Calculated properties

Formula, Space group, Method, Computed direct band gap [eV]
Sr2Zn2HfN4, R-3m, HSE06, 2.45